DFT results

Calculations on orthorhombic BaCa<sub>4</sub>Zn<sub>2</sub> (space group Cmmm) with r2SCAN yield a reflectance (λ = 450 nm) of 48 %, a reflectance (λ = 550 nm) of 62 %, a reflectance (λ = 633 nm) of 66 % and a reflectance (λ = 650 nm) of 67 %.